Calculated properties

Calculations on Y6CuAl5 (Cmmm) with DFT (r2SCAN) yield a permittivity at 633 nm (ε1) of 0.49 and a permittivity at 633 nm (ε2) of 28.